Calculated properties

formula	symmetry	case	theory	remark	result	expt.
RhCs₃F₆	R3̄, No. 148	neutral Rh self-interstitial (Rhᵢ), 30-atom host supercell, chemical potentials taken from the elemental phases	WC	doubtful: it includes the strain energy of another functional's geometry	E_f 4.9 eV	-
CuFeZr₃	C2/m, No. 12	(100)-oriented surface, slab thickness = 15.7 Å	GGA-PBEsol	-	surface energy σ 1.9 J/m²	-
In₂CoY₂	C2/m, No. 12	-	PET-OMat-S (machine-learned potential)	-	volume per atom 24 A^3/atom	-
GaRuCrV	F4̄3m, No. 216	(110)-oriented surface, slab thickness = 8.4 Å	rev-vdW-DF2	doubtful	work function 4.8 eV	-
Al₂Ga₂NP₃	Pm, No. 6	Cd-on-Al substitution (Cd_Al) (site 1 of 4), 1/8 substitution	r²SCAN	-	substitutional energy 2.5 eV	-
AuBiOSe	P21	Te substituting for Se (site 1 of 2), 1 in 8	r²SCAN	doubtful: it includes the strain energy of another functional's geometry	substitutional energy 0.4 eV	-
Ag2InAlTe4	I-4	Pb substituting for In, 1 in 5	r²SCAN	-	lattice constant a 6.455 Å; c-axis lattice parameter 12.57 Å; average distance from the impurity site to the 4 nearest atoms 3.011 Å; ΔV/V (per-atom volumes) 1.104 %	-
AuNbTi	P4/nmm, No. 129	(100)-oriented surface, slab thickness = 8.3 Å	DFT-LDA	doubtful: it includes the strain energy of another functional's geometry	surface energy σ 2.5 J/m²	-
Sn₉La₂Mg	P4/mmm, No. 123	Pb-on-Sn substitution (Pb_Sn) (site 3 of 4), 1/18 substitution	GGA-PBEsol	-	substitutional energy 0.2 eV	-
Ca₅SbP₂	I4/mcm, No. 140	neutral missing Ca atom (v_Ca) (3-fold site), cell size N_atoms = 32	r²SCAN	-	average nearest-neighbor outward relaxation at the defect site 0.091 Å; largest displacement magnitude among host-lattice atoms 0.316 Å	-
Mg4ZrZn5	P4/mmm	(110) surface, 6.8 Å film	HSE	doubtful: it includes the strain energy of another functional's geometry	surface energy σ 1.0 J/m²	-
ordered SrBa₀.₅Ca₁.₅NSb	Fmmm, No. 69	-	r²SCAN+D3(BJ)-ATM	-	E_form -1.2 eV atom⁻¹	-
CuIrRu	P4/nmm, No. 129	(100)-oriented surface, slab thickness = 10.7 Å	r²SCAN+D3(BJ)-ATM	-	work function 4.6 eV	-
ordered Hf₀.₅Ti₁.₅Al	P3̄m1, No. 164	-	WC+SOC	-	density of states within about 0.4 eV of the Fermi energy 1.019 states/eV per atom	-
WMo3S2Te6	Cm	neutral Te vacancy (site 1 of 6), 24-atom cell, from the pure elements	DFT-LDA	doubtful: it includes the strain energy of another functional's geometry	E_f 2.7 eV	-
MAX-phase AlHf₂C	-	(101̄0)-oriented surface, slab thickness = 8.4 Å	GGA-PBEsol	-	density of states within about 0.2 eV of the Fermi energy 0.536 states/eV per atom	-
Al₂O₃ (alumina)	Pbcn, No. 60	Te-on-Al substitution (Te_Al), with 12.5% tellurium	DSH	-	calculated highest occupied to lowest unoccupied eigenvalue gap 2.546 eV; total spin magnetic moment of the cell 1 Bohr magnetons; largest local magnetic moment (spin contribution) 0.669 Bohr magnetons	-
Zn₃Be₂SSe₄	Cm, No. 8	(010)-oriented surface, slab thickness = 3.8 Å	HSE	-	nearest-neighbor distance averaged over all atoms 2.172 Å; slab thickness between the outermost nuclei 2.490 Å; minimum atomic pair distance r_min 1.993 Å	-
Ag2Hg4InGaSe8	Pm	-	B1WC	doubtful: it includes the strain energy of another functional's geometry	mixing enthalpy with respect to Ama2 AgHg₂InSe₄ and Ama2 AgHg₂GaSe₄ 2.525 meV/atom	-
Al₂In₄P₅Sb	P1, No. 1	Sn-on-P substitution (Sn_P) (site 4 of 5), 1/10 substitution	DFT-LDA	doubtful: the moment doesn't fit the electron count, so bands are partly filled on this k-mesh	calculated highest occupied to lowest unoccupied eigenvalue gap 0.000 eV	-
Pt3PdNi4	P4mm	(110) surface, 7.6 Å film	r²SCAN	doubtful	surface energy σ 2.2 J/m²	-
SnNiF₆	R3̄, No. 148	Pt-on-Sn substitution (Pt_Sn), 1/4 substitution	evGW@r²SCAN	-	calculated widest band gap in the vicinity of the Fermi level 7.557 eV; calculated highest occupied to lowest unoccupied eigenvalue gap 7.557 eV	-
Al4PAsSb2	P3m1	(11-20) surface, 10.3 Å film	r²SCAN	-	VBM depth below vacuum 5.2 eV	-
MnGaGe	I4/mmm	(001) surface, 11.5 Å film	r²SCAN	-	density of states within about 0.2 eV of the Fermi energy 0.405 states/eV per atom; spin polarization P close to the Fermi level -14.37 %; largest local magnetic moment (spin contribution) 3.594 Bohr magnetons	-
Cs₂AgInCl₆ (cesium silver indium chloride)	I4/mmm, No. 139	Te-on-Cl substitution (Te_Cl), 1/18 substitution	HLE17	-	total spin magnetic moment of the cell 1.022 Bohr magnetons; largest local magnetic moment (spin contribution) 0.511 Bohr magnetons	-
2H-CuYO₂	-	Sb-on-Y substitution (Sb_Y), 1/8 substitution	HSE	-	calculated widest band gap in the vicinity of the Fermi level 3.373 eV; calculated highest occupied to lowest unoccupied eigenvalue gap 3.373 eV	undoped CuYO2 (phase not stated): optical gap = 3.5 eV
Sn₂TaHf₂Se₁₀	C2/m, No. 12	sheet, 1-layer-thick film	r²SCAN	doubtful: it includes the strain energy of another functional's geometry	E_form -0.9 eV atom⁻¹	-
MnB2TiO6	R-3	neutral Li interstitial, 40-atom cell, from the pure elements	SCAN+rVV10	doubtful: it includes the strain energy of another functional's geometry	E_f 0.1 eV	-
Mo₂WSe₃Te₃	Cm, No. 8	sheet, 1-layer-thick film	MS0	-	electron effective mass m* 0.47 m_0	-
NaAsS2	C2/c	(001) surface, 5.5 Å film	vdW-DF2	-	electron affinity 4.2 eV	-
ordered Mg₀.₅Zn₀.₅Se	Pmc2₁, No. 26	P-on-Se substitution (P_Se) (site 2 of 2), 1/16 substitution	r²SCAN	-	total spin magnetic moment of the cell 1 Bohr magnetons; largest local magnetic moment (spin contribution) 0.389 Bohr magnetons	-
ordered Mg₀.₂Cd₀.₈Te	R3m, No. 160	-	SG4	doubtful: it includes the strain energy of another functional's geometry	E_form -0.4 eV atom⁻¹	-